Computed values

- rock-salt BaSe: PBE0@PBE calculated band gap 3.51 eV [measured: band gap 3.7 eV]
- HfZrS4 in P2/m, sheet, 3 layers: PBE0+D3(BJ) ionization potential 7.31 eV
- tetragonal ScInN2 in P4/mmm, tetragonal, (110) surface, 4.6 Å thick film: PBEsol ionization potential 3.88 eV
- rhombohedral PbSnTe2 in R-3m, rhombohedral, (11-20) surface, 9.0 Å thick film: HSE06 electron affinity 3.77 eV
- monoclinic Pt2AgCu4Al3 in Cm, monoclinic, (010) surface, 8.4 Å thick film: PBE surface energy 1.16 J/m²
- monoclinic WP2, (100) surface, 11.1 Å thick film: PBEsol work function 4.69 eV
- trigonal In3Al3P2Sb4 in P3m1, trigonal: PBE (remark: doubtful) shear modulus (Hill average) 19.22 GPa, Young's modulus (Hill average) 50.89 GPa, elastic constant C11 71.74 GPa, elastic constant C12 44.05 GPa, elastic constant C13 25.92 GPa, elastic constant C33 97.78 GPa
- face-centered cubic Zr, (001) surface, 6.7 Å thick film: r2SCAN density of states within about 0.2 eV of the Fermi level 1.906 states/eV per atom
- monoclinic Ta2Nb2AsP3 in Cm, monoclinic: PET-OMat-S (machine-learned potential) shear modulus (Hill average) 106.9 GPa, Young's modulus (Hill average) 270.6 GPa, Poisson's ratio (Hill average) 0.266
- AlB2-type HfB2: LDA (remark: doubtful: it includes the strain energy of another functional's geometry) energy of formation -1.09 eV per atom [measured: formation enthalpy -80 kcal/mol (298 K)]
- delafossite PdCoO2: LDA (remark: doubtful) density of states within about 0.2 eV of the Fermi level 0.160 states/eV per atom, mean Fermi velocity 5.199 10⁵ m/s
- GeSi3 in R3m, (11-20) surface, 7.8 Å film, hydrogen-capped: PW91 calculated smallest direct gap 1.204 eV
- TiCrC2 in R-3m: r2SCAN density of states within about 0.2 eV of the Fermi level 0.445 states/eV per atom, mean Fermi velocity 3.116 10⁵ m/s
- Janus PtSSe in P3m1, trigonal, sheet, N = 2 layers: optB88-vdW cleavage energy 0.54 J/m²
- trigonal GeSSe in P3m1, trigonal, sheet, N = 2 layers: PBE (remark: doubtful: the gap is so narrow that the bands may be crossed or inverted) calculated band gap 0.03 eV
- orthorhombic TaNb3AsP3 in Pmm2, orthorhombic, Vac(Nb) (q = 0) (next to 4 As and 2 P), 32 atoms/cell: r2SCAN mean outward shift of the defect site's first shell of neighbours -0.049 Å, largest shift of a host atom 0.065 Å